When Mo_Ti in tetragonal SrTiO3 (total magnetic moment 0 μB for q = +2 and 1 μB for q = +1) is calculated with r2SCAN (remark: depends on the cell's size; may include a distortion of the host itself; from an extrapolated curve; such barriers missed their lab check, and real ones can be far lower), the classical activation energy for electron capture at charge +2, from the CC diagram is 0.06 eV, the Marcus electron-capture barrier, q = +2 is 0.06 eV and the Marcus barrier height for hole trapping at the defect with charge +1 is 0.60 eV.
When the reaction Ru(acac)3* → Ru(CH3C(O)CHC(CH2)O)(acac)2* + H* on Ru(10-15) precovered with 8.9 H per nm² (1.69 nm² cell, acac: acetylacetonate) is calculated with harmonic transition-state theory on RPBE//rev-vdW-DF2 (remark: may be too fast, as any rise to the separated fragments isn't counted; the reactant is unbound in this method, so this means little), the log10 of the rate constant of the forward reaction in s⁻¹ at 200 °C is 12.4, the log10 of the rate constant of the forward reaction in s⁻¹ at 300 °C is 12.4 and the log10 of the rate constant of the forward reaction in s⁻¹ at 400 °C is 12.5.
We ran rev-vdW-DF2 on the band of the umbrella of CH3 bonded to N (6 modes per cell) at the reacting site after the step Ge-O-H* + Hf(NMe2)4 → Ge-O-Hf(NMe2)3* + HNMe2 (earlier: GeCl4 binds at O-H and loses Cl as HCl, then H2O replaces the grafted group's Cl with OH, releasing HCl (three times)) on SiO2(101) (α-cristobalite, 4.9 single silanols/nm²) (simulation cell of 1.6 nm²) (remark: not checked against measurements; the product may have lower forms) and found that its infrared band strength per cell for out-of-plane polarisation is 1.1 km/mol.
We ran PBEsol on r2SCAN geometries on an extra W atom in amorphous HfO2 (charge +6, Fermi level at mid-gap, mean over cells' lowest sites) (remark: not checked against measurements; a learned potential made the glass; this method may prefer other sites) and found that its solution energy relative to bulk W is 1.52 eV and its dissolution energy with respect to a free W atom is -7.63 eV.
When a Mo atom (bonded to 2 O and 2 Cl, and to 2 N of the surface) of intact adsorbed MoO2Cl2 on AlN(10-10), with one NH2 on each top Al and one H on each top N (coverage 1.08 per nm²) is calculated with r2SCAN ΔSCF on r2SCAN+rVV10 geometries (remark: not checked against measurements; less sure, as electrons probably drifted into a level that the hole pulls down; less sure for a transition metal in a compound), the Mo 3d5/2 XPS chemical shift vs. Mo bonded to 2 O and 2 Cl in MoO2Cl2 vapor is -3.49 eV and the screening part of the molybdenum 3d5/2 core-level shift measured from Mo with 2 O and 2 Cl bonded neighbours in MoO2Cl2 vapour is -1.69 eV.
When a C atom (in C3H9Si; bonded to 3 H and Si; one of 3 alike) of the adsorbed product of the step C-H* + SiMe3(NMe2) → C-SiMe3* + HNMe2 on diamond(111):H with one H bonded to every top-layer C (coverage 1.14 × 10¹⁴ cm⁻²) is calculated with r2SCAN on r2SCAN+rVV10 geometries (remark: the product may have lower forms), the Bader charge on C in the ground state is -0.70 e, the Bader charge of C with the core hole (hole charge included) is -1.39 e and the change in adsorbate Bader electron population from the ground state to the core-hole state (overestimates electron transfer) is 0.20.
When a nearest-neighbor Pt_Si–Ge_Si pair in Si (total magnetic moment 0 μB for q = 0 and 1 μB for q = -1) is calculated with HSE06 (remark: the spin is unsure; the pair isn't bound at some charges; the carrier changes its orbital on the way; from an extrapolated curve; such barriers missed their lab check, and real ones can be far lower), the classical activation energy for electron capture at charge 0, from the CC diagram is 0.01 eV.
When an O atom (bonded to 2 Ga and 1 Zn; 3.75 Å from the defect) at an O vacancy (charge 0; the missing O was bonded to 3 Ga; nearest metals Ga at 1.5 Å, Ga at 1.8 Å, Ga at 2.4 Å, Zn at 3.2 Å and Ga at 3.5 Å) in amorphous Ga-Zn-O with Ga:Zn = 5:1 is calculated with HSE06 on r2SCAN geometries (remark: such values missed their lab check; a learned potential made the glass), the NQCC C_Q for ¹⁷O is 6.55 MHz.
When the 10-cation-layer free-standing (001) slab of α-PbO2-structured SnO2 (Pbcn) (clean slab, indexed to a 4.7 × 5.7 × 5.2 Å bulk cell) is calculated with one-shot HSE06 on r2SCAN+rVV10 orbitals and geometries (remark: not checked against measurements; the k-mesh can miss a band edge), the mean electron affinity χ of the two faces, referenced to the bulk conduction band minimum is 5.96 eV.
We ran LAK on r2SCAN geometries on an O atom (bonded to 2 Ga and 1 Zn; to 2 Ga and 2 Zn without the defect; 2.76 Å from the defect) at an O vacancy holding two H (charge +2; as one H on metal and a hydroxyl; the missing O was bonded to 2 Ga and 1 Zn; nearest metals Ga at 1.5 Å, Zn at 2.4 Å, Ga at 2.5 Å, Zn at 3.1 Å and Zn at 3.3 Å) in amorphous Ga-Zn oxide (Ga:Zn = 1:1) (remark: such values missed their lab check; a learned potential made the glass) and found that its NQCC C_Q for ¹⁷O is 4.33 MHz.
We ran TASK on r2SCAN geometries on Zn2SnO4 (P4122) containing 7.7×10²⁰ cm⁻³ substitutional Zr on Sn sites (6.25% site fraction) (periodic neutral impurities, r2SCAN lattice of the undoped host, spin-orbit coupling neglected) (remark: not checked against measurements) and found that its root-mean-square matrix element for electron scattering by dopants, multiplied by the cell volume, at wavevector transfer 0.63 Å⁻¹ and 1.11 eV from the band edge is 64 eV Å³.
When O-vacancy defect near the interface between HfO2 and Si(001) (1.0 Å into the amorphous HfO2 from interface 2, the lower (001) face of Si against HfO2, total charge 0, reaction: the O vacancy + H2 → 2 H on its cations) is calculated with r2SCAN+rVV10 (remark: one path at one site in one model; the H2 is bound to the site; may include a change elsewhere in the stack; not checked against measurements), the activation barrier in the forward direction is 0.06 eV, the activation energy of the reverse reaction is 1.41 eV and the energy of reaction (final minus initial state) is -1.34 eV.
When an O atom (bonded to 2 In and 1 Ga; to 2 In and 2 Ga without the defect; 1.95 Å from the defect) at an O vacancy (charge +2; the missing O was bonded to 1 In and 2 Ga; nearest metals In at 2.0 Å, Ga at 2.3 Å, Ga at 2.5 Å, Ga at 3.5 Å and Ga at 3.7 Å) in amorphous In-Ga-Zn oxide (In:Ga:Zn = 2:3:1) is calculated with LAK on r2SCAN geometries (remark: such values missed their lab check; a learned potential made the glass; includes a lasting rearrangement of the glass), the NQCC C_Q for ¹⁷O is 5.80 MHz.
We ran r2SCAN on Ti2AlN in P63/mmc (MAX-phase structure, in shear on (0001) along [2-1-10], other stresses relaxed) (remark: not checked against measurements) and found that its γ_eng at τ_peak is 15.4 %.
When N on O's site next to P on Si's site in HfSiO4 in I41/amd (charge +1, spin 1/2, about Cs symmetry, nucleus: Hf with 7 O at 2.07 to 2.29 Å and 1 N at 2.24 Å, 2.24 Å from the atom with the most spin) is calculated with PBEsol on HSE06 geometries, the local spin population from Voronoi analysis is -0.005 electrons.
We ran harmonic transition-state theory on RPBE//rev-vdW-DF2 on H loss from adsorbed CH3OH to give CH2OH* and H* on Ir(211) after preadsorption of 1.6 C5H5 per nm² (A = 1.82 nm²) and found that its log10 of the rate constant of the forward reaction in s⁻¹ at 200 °C is 8.5, its log10 of the rate constant of the forward reaction in s⁻¹ at 300 °C is 9.2, its log10 of the rate constant of the forward reaction in s⁻¹ at 400 °C is 9.8, its log₁₀(k_−1/s⁻¹), reverse step, per site with θ = 1 for each reacting adsorbate, T = 300 °C is 3.4 and its log₁₀ of the reaction probability per gas-surface collision at 300 °C, without blocking by the layer is -7.1.
We ran r2SCAN+rVV10 on a vacuum-separated ZrO2 (111) slab containing 6 cation planes and constructed from the non-centrosymmetric orthorhombic structure (space group Pca2_1) (P along c, 1 × (+OH⁻ positive face, +H⁺ negative face), 2 Gd-for-Zr substitution and 1 V_O per 46 Å² surface cell, dopants in the first cation layer at the P-head face) (remark: not checked against measurements; includes a lasting rearrangement of the host) and found that its average effective coordination number (ECN) of gadolinium atoms is 6.1, its average bond length around gadolinium is 2.323 angstrom, its mean Gd Bader charge is 2.13 e, its min. Gd–Gd pair distance is 3.54 angstrom, its minimum distance r_min from Gd to the O vacancy site is 3.45 angstrom and its average change in bond vectors far from the dopants is 0.00 angstrom.
When a surface O atom (bonded to 2 Al, and to Si of the adsorbate; 0.3 Å above the adsorbate-free surface's top heavy atom) beside intact adsorbed SiH2(NMe2)2 on bare, unpassivated (0001) surface of the α polymorph of Al2O3 (coverage 0.73 × 10¹⁴ cm⁻²) is calculated with PBEsol ΔSCF on r2SCAN+rVV10 geometries (remark: its lab check passed, but had no case like this; partly dissociated, with a bond stretched by over 18%; a bond of the surface opens), the O 1s BE (vs. E_vac of the adsorbate-free surface, one-point calibration to experiment) is 536.83 eV and the XPS chemical shift of O 1s from the substrate component is 1.36 eV.
We ran r2SCAN on a Ga atom (bonded to 5 O; 3.65 Å from the defect) at interstitial H (charge +1; as a hydroxyl; nearest metals Ga at 2.4 Å, In at 2.8 Å, Ga at 2.8 Å, In at 3.0 Å and Ga at 3.1 Å) in amorphous In-Ga-O with In:Ga = 1:2 (remark: not checked against measurements; a learned potential made the glass; without the cell's charged background, about 0.2 eV higher per unit of positive charge; with the core hole its sign may differ) and found that its initial-state Ga 1s core-level shift (CLS) from the mean Ga binding energy in the defect-free film is -0.43 eV and its initial-state Ga 1s core-level shift (CLS) from the same atom's binding energy in the pristine structure is 0.02 eV.
When the reaction Ge-Se + HCl → Ge-Cl + H-Se of one molecule with one Ge-Se bond in non-crystalline GeSe2 (single typical site: bond length 2.35 Å, Ge under attack with 4 Se neighbors, departing Se with 2 Ge neighbors and a bond angle of 107°) is calculated with transition-state theory on r2SCAN+rVV10 (remark: not checked against measurements; a learned potential made the glass; may be several orders of magnitude too high; the highest of 2 saddles; no tunnelling or back reaction), the intrinsic rate constant at 25 °C with the molecule in place at the bond (log10 of the value in s⁻¹) is -0.7 and the log10 of the reaction rate per bond in s⁻¹ at 25 °C, in equilibrium with the gas at 1 bar is -13.7.
We ran harmonic transition-state theory on r2SCAN+rVV10//rev-vdW-DF2 on SiH3N(CH3)2(ads) → SiH2N(CH3)2(ads) + H(ads) on Si-terminated PtSi(011), axes b < a < c, at an Pt precoverage of 17.7 nm⁻² (A = 1.58 nm²) (remark: the same calculation in rev-vdW-DF2 missed its lab check on clean surfaces' barriers; an adsorbed state may be short-lived; it may split as it lands; the saddle has no imaginary mode on a rigid slab; may be too fast, as any rise to the separated fragments isn't counted) and found that its log10 of the rate constant of the forward reaction in s⁻¹ at 200 °C is 12.1, its log10 of the rate constant of the forward reaction in s⁻¹ at 300 °C is 12.1 and its log10 of the rate constant of the forward reaction in s⁻¹ at 400 °C is 12.1.
When V_Ga near the SiO2/GaN(1-100) interface (6.2 Å deep in GaN, measured from interface 2, 4-fold coordinated by N) is calculated with HSE06 (remark: one site in one model; this method missed its lab check), the Fermi contact coupling of 14N at the atom carrying the most spin, charge state -1 is 19.2 MHz.
When the reaction O-Zr(NMe2)3* + O → O-Zr(NMe2)2(NMeCH2)* + OH (hydrogen abstraction by a radical; following O-H* + Zr(NMe2)4 → O-Zr(NMe2)3* + HNMe2; the grafted Zr is bonded to two O of the surface) on hydroxylated m-ZrO2(-111) slab carrying 4.5 bridging OH groups per square nanometre (simulation cell of area 1.33 nm²) is calculated with r2SCAN+rVV10, the pre-reaction HOMO level of the slab relative to E_vac is -4.98 eV, the slab ε_LUMO referenced to the vacuum level (before reaction) is -1.84 eV, the highest occupied level of the slab relative to the vacuum level after the reaction and removal of any gaseous product is -3.21 eV and the E_LUMO − E_vac of the slab after reaction, with any gaseous byproduct removed is -1.97 eV.
When a surface W atom (bonded to 10 W, and to 2 Cl of the adsorbate; 0.1 Å above the adsorbate-free surface's top heavy atom) beside the adsorbed product of the step WCl4* → WCl3* + Cl* (earlier: WCl5 dissociates at its bond to Cl) on clean W(110) surface (coverage 0.88 × 10¹⁴ cm⁻²) is calculated with r2SCAN ΔSCF on r2SCAN+rVV10 geometries (remark: its lab check passed, but had no case like this; the product may have lower forms), the W 4f7/2 binding energy (referenced to the Fermi level, calibrated to one measured line) is 31.40 eV, the XPS chemical shift of W 4f7/2 from the substrate component is 0.01 eV, the initial-state part of BE(W 4f7/2) − BE(substrate W 4f7/2) is 0.23 eV and the final-state component of the W 4f7/2 CLS (referenced to the substrate line) is -0.22 eV.